Simulation summary

crystal & symmetry & theory & volume [Å³ per atom] \\
\hline
WMoSi4 & P4/mmm & DFT-r2SCAN & 13.4 \\
YSb3Te6 & R3m & r2SCAN+D4 & 33.4 \\
AlTi2C MAX phase & - & DFT-r2SCAN & 13.9 \\
AuNiF6 & P-1 & DFT-r2SCAN & 12.4 \\